Calculated properties

cesium potassium silver antimonide (Cs₃K₂AgSb₂) [R3̄m, no. 166], biaxial ε_∥ = -1.5%, (0001) plane
functional: OFR2
energy relative to the unstrained structure: 2.523 meV/atom
average in-plane stress (tensile positive): -0.667 GPa